First-principles data

At the DFT (r2SCAN) level, Fe7Ir (I4/mmm) shows an interband ε2 at 3 eV of 17 and an interband ε2 at 5 eV of 6.5. According to r2SCAN+rVV10, La6AsP2Te3 (C2/m) has an energy width ΔE of the hyperbolic window of 0.09 eV and an interband ε2 averaged over 800–2500 nm of 6.0.